polar orthorhombic hafnium(IV) oxide (Pca2_1), carbon replacing hafnium by DD-RSH-CAM => nearest-neighbor C-O distance (charge state -3) 1.36 Å, C displacement from the ideal lattice site, charge state -3 1.57 Å, nearest-neighbor C-O distance (charge state -4) 1.28 Å, C displacement from the ideal lattice site, charge state -4 2.02 Å